Relaxed structures from a DFT study of the etch step (*O)3Zr(OH) + HCl(g) → (*O)3ZrCl + H2O(g) (HCl replacing OH; Zr in place of the reacting Si atom) on α-cristobalite SiO2(101) with 4.9 single silanols per nm²

They can include metastable forms, forms that only their symmetry keeps from distorting, and reference structures, such as a clean host or a free molecule. Many lattices were held, and may come from another functional. Learned potentials proposed many of the starting structures, and made any amorphous part.

A slab (1 Cl, 17 H, 64 O, 31 Si and 1 Zr atoms), relaxed in r2SCAN+rVV10 with the first 40 atoms held:
114
Lattice="12.8567 0 0 -2.0524 12.6918 0 0 0 25" pbc="T T F"
H 7.08 2.814 6
H 3.353 5.987 6
H -0.375 9.16 6
H 8.755 12.333 6
H 1.73 0.184 6.474
H 10.859 3.357 6.474
H 7.132 6.53 6.474
H 3.405 9.703 6.474
O 5.86 1.102 7.332
O 2.133 4.275 7.332
O 11.262 7.448 7.332
O 7.535 10.621 7.332
Si 6.589 2.542 7.355
Si 2.862 5.715 7.355
Si -0.866 8.888 7.355
Si 8.264 12.061 7.355
Si 2.254 0.295 7.843
O 9.267 0.518 7.774
Si 11.383 3.467 7.843
O 5.539 3.691 7.774
Si 7.656 6.64 7.843
O 1.812 6.864 7.774
Si 3.929 9.813 7.843
O 10.941 10.037 7.774
O 0 2.816 7.898
O 9.129 5.989 7.898
O 5.402 9.162 7.898
O 1.675 12.335 7.898
Si 5.232 0.017 8.345
O 2.383 1.84 8.29
Si 1.505 3.19 8.345
O 11.512 5.013 8.29
Si 10.634 6.363 8.345
O 7.785 8.186 8.29
Si 6.907 9.536 8.345
O 4.058 11.358 8.29
O 7.806 2.577 8.414
O 4.078 5.75 8.414
O 0.351 8.923 8.414
O 9.481 12.096 8.414
Si 1.651 8.064 8.848
Si 9.107 1.719 8.858
O 10.409 2.676 8.862
Si 5.379 4.892 8.851
O 6.679 5.849 8.864
O 2.955 9.02 8.869
Si 10.777 11.238 8.852
O -0.773 12.189 8.865
O 5.225 0.614 9.848
O 1.549 3.884 9.8
O 10.675 7.028 9.813
O 6.894 10.156 9.836
O 5.201 4.3 10.345
O 1.456 7.467 10.338
O 10.549 10.673 10.349
O 8.941 1.165 10.37
Si 4.416 0.456 11.238
O 0.193 2.18 11.211
Si 0.889 3.639 11.244
O 9.098 5.462 11.196
Si 9.97 6.824 11.242
O 5.576 8.358 11.243
O 1.574 11.727 11.244
Si 6.218 9.853 11.269
O 3.378 1.695 11.402
O -0.178 4.809 11.564
O 9.003 8.073 11.559
O 5.102 10.933 11.675
Si 9.513 1.476 11.865
Si 5.687 4.434 11.884
Si 1.912 7.691 11.873
Si 11.04 10.872 11.879
O 10.972 0.82 12.061
O 9.67 3.071 12.104
O 7.181 3.864 12.106
O 3.386 7.08 12.133
O -0.385 10.157 12.092
O 2.028 9.265 12.22
O -1.598 12.433 12.242
Si 12.517 1.147 12.346
Si 8.709 4.35 12.314
O 5.743 5.982 12.34
Si 1.144 10.614 12.342
O 2.041 3.725 12.385
O 11.113 6.778 12.388
Si 4.947 7.376 12.363
O 7.376 9.97 12.404
O 5.415 0.55 12.499
Si 3.292 2.73 12.655
Si -0.416 5.915 12.727
Si 8.721 9.138 12.746
O 4.65 3.597 12.799
O 0.853 6.92 12.823
O 8.521 0.824 12.945
O 9.961 10.169 12.863
Zr 4.963 12.28 13.099
O -0.115 1.83 13.809
O 8.921 5.002 13.795
O 5.122 8.074 13.846
O 1.4 11.286 13.805
O 2.903 1.931 14.025
H 0.801 1.794 14.132
H 9.824 4.948 14.141
O -0.756 5.174 14.136
O 8.369 8.358 14.134
H 3.348 1.089 14.186
H 6.029 8.22 14.16
H -0.385 4.293 14.275
H 8.748 7.481 14.27
H 1.678 10.674 14.501
H 3.914 8.564 14.851
O 4.808 11.55 14.875
H 4.342 10.933 15.448
Cl 2.968 8.971 15.699

A slab (16 H, 64 O, 31 Si and 1 Zr atoms), relaxed in r2SCAN+rVV10 with the first 40 atoms held:
112
Lattice="12.8567 0 0 -2.0524 12.6918 0 0 0 25" pbc="T T F"
H 7.08 2.814 6
H 3.353 5.987 6
H -0.375 9.16 6
H 8.755 12.333 6
H 1.73 0.184 6.474
H 10.859 3.357 6.474
H 7.132 6.53 6.474
H 3.405 9.703 6.474
O 5.86 1.102 7.332
O 2.133 4.275 7.332
O 11.262 7.448 7.332
O 7.535 10.621 7.332
Si 6.589 2.542 7.355
Si 2.862 5.715 7.355
Si -0.866 8.888 7.355
Si 8.264 12.061 7.355
Si 2.254 0.295 7.843
O 9.267 0.518 7.774
Si 11.383 3.467 7.843
O 5.539 3.691 7.774
Si 7.656 6.64 7.843
O 1.812 6.864 7.774
Si 3.929 9.813 7.843
O 10.941 10.037 7.774
O 0 2.816 7.898
O 9.129 5.989 7.898
O 5.402 9.162 7.898
O 1.675 12.335 7.898
Si 5.232 0.017 8.345
O 2.383 1.84 8.29
Si 1.505 3.19 8.345
O 11.512 5.013 8.29
Si 10.634 6.363 8.345
O 7.785 8.186 8.29
Si 6.907 9.536 8.345
O 4.058 11.358 8.29
O 7.806 2.577 8.414
O 4.078 5.75 8.414
O 0.351 8.923 8.414
O 9.481 12.096 8.414
Si 10.775 11.238 8.849
Si 9.107 1.718 8.86
O 10.409 2.676 8.863
Si 5.379 4.892 8.853
O 6.681 5.847 8.864
Si 1.652 8.066 8.852
O 2.955 9.021 8.868
O -0.773 12.187 8.866
O 1.545 3.88 9.802
O 10.672 7.027 9.814
O 6.918 10.147 9.835
O 5.227 0.608 9.852
O 5.196 4.305 10.348
O 10.526 10.668 10.339
O 8.939 1.166 10.372
O 1.46 7.5 10.355
Si 4.413 0.441 11.238
O 0.179 2.182 11.216
Si 0.885 3.636 11.246
O 9.104 5.452 11.2
Si 9.967 6.82 11.243
O 5.573 8.339 11.223
O 1.566 11.712 11.226
Si 6.219 9.827 11.251
O 3.377 1.68 11.402
O -0.176 4.812 11.567
O 8.994 8.065 11.563
O 5.098 10.925 11.603
Si 9.497 1.464 11.876
Si 5.673 4.442 11.891
Si 1.914 7.713 11.895
Si 11.013 10.869 11.866
O 10.96 0.816 12.075
O 9.648 3.058 12.13
O 7.17 3.873 12.112
O -0.417 10.137 12.067
O 3.388 7.117 12.157
O -1.609 12.427 12.226
Si 12.508 1.142 12.347
Si 8.698 4.348 12.322
O 1.995 9.284 12.286
Si 1.098 10.627 12.331
O 2.038 3.713 12.386
O 5.721 5.982 12.36
O 11.112 6.781 12.388
Si 4.955 7.399 12.4
O 7.358 9.959 12.407
O 5.398 0.504 12.512
Si 3.288 2.716 12.654
Si -0.416 5.92 12.727
Si 8.706 9.132 12.747
O 4.644 3.584 12.799
O 0.851 6.924 12.83
O 8.506 0.787 12.943
O 9.938 10.175 12.859
Zr 4.96 12.213 13.059
O -0.109 1.81 13.814
O 8.913 5.01 13.799
O 5.178 8.12 13.845
O 1.278 11.383 13.771
O 2.899 1.908 14.019
H 3.298 1.034 14.13
H 0.815 1.791 14.115
H 9.818 4.955 14.141
O -0.759 5.182 14.139
H 6.098 8.153 14.147
O 8.382 8.352 14.141
H -0.381 4.306 14.283
H 8.74 7.463 14.253
H 1.23 10.844 14.566
O 4.784 11.294 14.76
H 4.778 10.361 14.996
